DFT results

| Compound | Symmetry | Functional | Bulk modulus B [GPa] |
|---|---|---|---|
| CoGaAlO4 | P4_122, no. 91 | r2SCAN+U | 204 |
| BaRh2Sn | R-3m | DFT-r2SCAN | 64 |
| YScAu | P-62m, no. 189 | DFT-r2SCAN | 82 |
| C12H10Eu2O16 | P-1, no. 2 | r2SCAN+rVV10 | 44 |
| Zr2IrAu | Amm2 | DFT-r2SCAN | 165 |
| Cr2NbV3(PO4)6 | P1, no. 1 | r2SCAN+U | 135 |
| SrSi2O5 | Cmce, no. 64 | DFT-r2SCAN | 138 |
| SrCaCuO3 | Imm2, no. 44 | DFT-r2SCAN | 115 |
| V2Ru | I4/mmm, no. 139 | DFT-r2SCAN | 253 |
| Mg3Ti4(PO4)6 | P-1, no. 2 | r2SCAN+U | 116 |
| Sr4FeNbO8 | Cmmm, no. 65 | r2SCAN+U | 131 |
| Sc6AsP2S3 | C2/m, no. 12 | DFT-r2SCAN | 99 |
| LaRh2P2 | P4/nmm, no. 129 | DFT-r2SCAN | 162 |
| La3Ag3In8 | Immm | DFT-r2SCAN | 64 |
| Sc3Si | Pnma, no. 62 | DFT-r2SCAN | 76 |
| Ho3GaO6 | Cmc21 | DFT-r2SCAN | 160 |